Calculated properties

| Formula | Case | Theory | Remark | Result |
|---|---|---|---|---|
| TiSi(210) slab with one B atom substituted at the Ti site 0.4 Å below its Si/Ti-terminated surface | lattice parameters b < c < a, B relaxed off-site | rev-vdW-DF2 | this method missed its lab check on pure metals | formation energy of substitutional B at the Ti site relative to BH3(g) − 3/2 H2(g) and Ti(s) 1.23 eV; E_seg (vs. equivalent site 5.1 Å deep, negative when this site is preferred) -1.43 eV |
| substitutional Zn on the Ta site 0.9 Å below the N-terminated ε-TaN(10-11) surface | - | BEEF-vdW on rescaled rev-vdW-DF2 geometries | the same calculation in rev-vdW-DF2 missed its lab check on pure metals | substitutional energy of Zn at the Ta site (μ_Zn and μ_Ta from the pure solids) 1.93 eV; E_seg (vs. equivalent site 3.3 Å deep, negative when this site is preferred) -1.43 eV |